Calculated properties

Compound  Symmetry  Functional  Result
Fr3NaMn2Cl8  P-3m1  r2SCAN+U+rVV10  main component Vzz of the EFG tensor at Na -0.35 ×10²¹ V/m²; EFG asymmetry (Na) 0.00; magnitude of CQ(Na) 0.891 MHz; highest nuclear quadrupole resonance frequency of sodium 0.446 MHz; main component Vzz of the EFG tensor at Mn -3.36 ×10²¹ V/m²; EFG asymmetry (Mn) 0.00
Ti2MoRu  P4/mmm  r2SCAN meta-GGA  main component Vzz of the EFG tensor at Ti 0.54 ×10²¹ V/m²; EFG asymmetry (Ti) 0.82; magnitude of CQ(Ti) 3.25 MHz; highest nuclear quadrupole resonance frequency of titanium 0.645 MHz; main component Vzz of the EFG tensor at Mo -1.65 ×10²¹ V/m²; EFG asymmetry (Mo) 0.00